{"compound": "C2H3AuClN", "space_group": "P2_1/m", "method": "SevenNet-l3i5+D3(BJ) (machine-learned potential)", "remark": "without LO-TO splitting", "highest-frequency Γ mode without LO–TO splitting [cm⁻¹]": 3037}
{"compound": "CH3N3O2S", "space_group": "P-1", "system": "external pressure of 1.5 GPa", "method": "PET-MAD-S 1.6+D3(BJ) (machine-learned potential)", "remark": "without LO-TO splitting", "highest-frequency Γ mode without LO–TO splitting [cm⁻¹]": 3194}
{"compound": "Ti4CoAg", "space_group": "P4/mmm", "method": "MACE-MPA-0 (machine-learned potential)", "remark": "without LO-TO splitting", "highest-frequency Γ mode without LO–TO splitting [cm⁻¹]": 298}
{"compound": "intermetallic Au2Sn3", "space_group": "P6_3/mmc", "method": "PET-OMat-S (machine-learned potential)", "remark": "without LO-TO splitting", "highest-frequency Γ mode without LO–TO splitting [cm⁻¹]": 126}
{"compound": "MgCo2B2 (magnesium cobalt boride)", "space_group": "I4/mmm", "method": "HSE12s", "remark": "without LO-TO splitting", "highest-frequency Γ mode without LO–TO splitting [cm⁻¹]": 590}
{"compound": "Fe3Co2Pt6Ni", "space_group": "Amm2", "method": "EAM (force field)", "remark": "without LO-TO splitting", "highest-frequency Γ mode without LO–TO splitting [cm⁻¹]": 240}
{"compound": "intermetallic ZrCuAl", "space_group": "P-62m", "method": "PET-OMAD-S (machine-learned potential)", "remark": "without LO-TO splitting", "highest-frequency Γ mode without LO–TO splitting [cm⁻¹]": 326}
{"compound": "intermetallic CdMoIr2", "space_group": "P4/mmm", "method": "PET-MAD-S 1.6 (machine-learned potential)", "remark": "without LO-TO splitting", "highest-frequency Γ mode without LO–TO splitting [cm⁻¹]": 200}